Task: estimate the DD-r2SCAN result for Pd replacing Si in zinc-blende Si0.5Ge0.5 (ordered alloy, ground-state structure in each charge state) (remark: the spin is unsure; not checked against measurements).
Answer: relaxation volume in charge state -1 with the Fermi level at the valence band maximum 1.0 Å3, relaxation volume in charge state -1 with the Fermi level at the conduction band minimum 3.7 Å3, lower bound over defect orientations of the formation energy change per unit tensile biaxial strain in the (001) plane, charge -1, Fermi level at VBM -124 meV/%, maximum dE_f/dε over defect orientations for biaxial tensile strain in the (001) plane, q = -1, EF at the VBM 51 meV/%, minimum ∂E_form/∂ε over orientations, uniaxial tension along [110] with lateral relaxation, charge state -1, Fermi level at Ev -111 meV/% and maximum strain derivative of the defect formation energy over orientations, uniaxial tension along [110], charge state -1, Fermi level at the VBM 25 meV/%

Q: What does DD-r2SCAN give for interstitial O in cubic Y2O3 (space group Ia-3) (in its lowest form at each charge) (remark: not checked against measurements)?
A: The relaxation volume in charge state -2 with the Fermi level at the valence band maximum is 10.7 Å3, the relaxation volume in charge state -2 with the Fermi level at the conduction band minimum is 1.4 Å3, the dΔE_f/dε for (001) in-plane biaxial strain (positive in tension), q = -2, εF = 0 at the VBM is -105 meV/%, the minimum ∂E_form/∂ε over orientations, uniaxial tension along [110] with lateral relaxation, charge state -2, Fermi level at Ev is -55 meV/% and the maximum strain derivative of the defect formation energy over orientations, uniaxial tension along [110], charge state -2, Fermi level at the VBM is -30 meV/%.